tetragonal Ca2Ir2GaSi (P4mm, tetragonal) by GGA-PBEsol -> bulk modulus 76 GPa
orthorhombic Sr2Pd2FeRuGe4 (C222, orthorhombic) by optB86b-vdW (remark: doubtful) -> largest spin moment on one atom 0.000 μB
cubic VMnIn2 (F-43m, cubic) by PBEsol+DMFT -> largest lasting moment of a d shell in the paramagnet 3.638 μB, largest instantaneous moment of a d shell 3.746 μB
orthorhombic Au3Ag (Cmmm, orthorhombic) by DFT-LDA -> density of states within about 0.2 eV of the Fermi level 0.291 states/eV per atom, mean Fermi velocity 12.20 10⁵ m/s
tetragonal Hf2ZrC2N (I4mm, tetragonal) by GGA-PBEsol -> formation energy -1.3 eV/atom
Na3TeF (Pm-3m), +2.4% uniaxial strain along [111] by r²SCAN+D4 (remark: without LO-TO splitting) -> highest zone-center phonon 239 cm-1
CsCl-type CoSi (Pm-3m), +4.5% shear strain between [001] and [110] by HSE06 hybrid DFT -> calculated band gap 0.0 eV
CdBeSSe (Pmn21), +1.6% biaxial strain in the (001) plane by HSE06 hybrid DFT -> calculated band gap 2.9 eV